Task: estimate the transition-state theory on rev-vdW-DF2//r2SCAN+rVV10 result for the reaction Hf(NEtMe)4 → C12H31HfN4* + H* (by C-H scission; Hf(NEtMe)4 = tetrakis(ethylmethylamido)hafnium) at a full inhibitor layer of acetylacetone (enol) (bound by Hacac → C5H7O2* + ½ H2; 2.7 per nm²), less one molecule per cell, on clean W(110) surface (1.48 nm² cell, gas at 10 Pa) (remark: not checked against measurements; an unconfirmed saddle; other bonds change too; with estimated vibrations).
Answer: log kb (base 10, backward reaction, s⁻¹) at 250 °C 4.0